DFT results

monoclinic HfTaSeTe3 (Pm, #6), (001) biaxial strain, ε∥ = +2%, ε⊥ = 0 by HSE06 hybrid DFT -> calculated Eg 0.00 eV
orthorhombic BrF5 (Cmc2_1, #36) by HSE06+D3 (remark: doubtful: two programs disagree under rev-vdW-DF2) -> atomic volume 15.4 Å³ per atom
monoclinic TiMo3SSe7 (Cm, #8), external pressure of 1 GPa by r2SCAN+D3(BJ) -> atomic volume 20.0 Å³ per atom
monoclinic ZnHg3P8 (C2/m, #12), biaxial ε∥ = +1.5%, (100) plane by r2SCAN+D3(BJ) (remark: doubtful: a label or description may not fit the structure that was computed) -> lattice constant a 9.456 Å, c 7.918 Å, ρ 6.221 g cm⁻³, lattice strain Δd/d0 of the (100) planes -0.886 %